Simulation summary

Compound	Case	Functional	QB(Ag) [e]	Hirshfeld moment on Ag [μB]	net spin moment [μB]	Shortest Ag–Se interatomic distance [Å]
Ag single atom + V_Se(top) in free-standing 1H-MoSe2 monolayer	where it lands from below	r2SCAN+rVV10	0.46	0.00	1	2.71